Calculations on monoclinic CaLaAgSe₃ (P2₁/m) with DFT-PBEsol (remark: doubtful) yield a mean electronic relative permittivity of 8.125, a mean lattice thermal conductivity at 300 K of 1.544 W/(m K), a mean lattice thermal conductivity at 300 K with a single isotope of each element of 1.555 W/(m K) and a long-wavelength refractive index (mean over directions) of 2.850.

Calculations on monoclinic MgCdSnS₃ (Cm) with DFT-PBEsol (remark: doubtful) yield a mean electronic relative permittivity of 11.17 and a long-wavelength refractive index (mean over directions) of 3.343.

Calculations on tetragonal SiS₂ (I4̄2d) with r2SCAN+D3(BJ)-ATM yield a mean electronic relative permittivity of 4.956, a long-wavelength refractive index (mean over directions) of 2.226 and a birefringence (extraordinary less ordinary index) of 0.028.

With DFT-PBEsol, we obtain for KCaP (P4/nmm) (remark: doubtful) a mean electronic relative permittivity of 8.289 and a long-wavelength refractive index (mean over directions) of 2.879.

Calculations on trigonal B₆AsN₅ (P31m) with DFT-PBEsol yield a mean electronic relative permittivity of 5.892, a mean lattice thermal conductivity at 300 K of 118.4 W/(m K), a lattice thermal conductivity across the c axis at 300 K of 118.2 W/(m K), a lattice thermal conductivity along the c axis at 300 K of 118.7 W/(m K), a mean lattice thermal conductivity at 300 K with a single isotope of each element of 132.2 W/(m K) and a long-wavelength refractive index (mean over directions) of 2.427.

Calculations on tetragonal In₂Te₅ (I4/m) (biaxial ε∥ = -3%, (001) plane) with DFT-PBEsol (remark: doubtful) yield a mean electronic relative permittivity of 19.27 and a long-wavelength refractive index (mean over directions) of 4.390.

Calculations on Ba2Sr4ZrO8 (I4/mmm) with DFT-PBEsol yield a mean electronic relative permittivity of 3.806, a long-wavelength refractive index (mean over directions) of 1.951 and a birefringence (extraordinary less ordinary index) of -0.002.

With DFT-PBEsol, we obtain for tetragonal CdZn₄Te₄S (I4̄) (remark: doubtful) a mean electronic relative permittivity of 8.712 and a long-wavelength refractive index (mean over directions) of 2.952.

With DFT-PBEsol, we obtain for orthorhombic Mg₃HgO₄ (Imm2) (remark: doubtful) a mean electronic relative permittivity of 4.335 and a long-wavelength refractive index (mean over directions) of 2.082.

With DFT-r2SCAN, we obtain for tetragonal AgCd₂InS₄ (I4̄2m) (remark: doubtful) a mean electronic relative permittivity of 5.984 and a long-wavelength refractive index (mean over directions) of 2.446.

With AK13, we obtain for Al2CS (P-4m2) a mean electronic relative permittivity of 5.955 and a long-wavelength refractive index (mean over directions) of 2.440.

Calculations on tetragonal AuBGeO₄ (I4̄) with DFT-PBEsol (remark: doubtful) yield a mean electronic relative permittivity of 4.646 and a long-wavelength refractive index (mean over directions) of 2.155.